Computed values

We ran harmonic transition-state theory on optB88-vdW//rev-vdW-DF2 on the reaction CH3CHOH* → CH2CHOH* + H* on Co(0001) (remark: the same calculation in rev-vdW-DF2 missed its lab check on barriers) and found that its log10 of the forward rate constant in s⁻¹ (200 °C) is 9.3, its log10 of the forward rate constant in s⁻¹ (300 °C) is 10.0, its log10 of the forward rate constant in s⁻¹ (400 °C) is 10.4 and its log10 of the backward rate constant in s⁻¹ (300 °C, per site at unit coverages) is 6.9.